Calculated properties

The (010) surface of GaAlP2 (space group Pmc21) (6.7 Å film) was studied in r2SCAN, where its ionisation energy equals 5.85 eV.
Within PET-MAD-S 1.6 (machine-learned potential), Ag5PS4ICl (space group Pm) is found to have an E_mix (ref. Ag5PS4I2 and Ag5PS4Cl2, both Amm2) of -3.997 meV atom⁻¹.
Within PBE, TlIn (space group R-3m) is found to have a ΔEf of 0.02 eV per atom.
A sheet of Ge2AsP (space group Cm) (1 layer) was studied in LDA, where its ionisation energy equals 5.59 eV.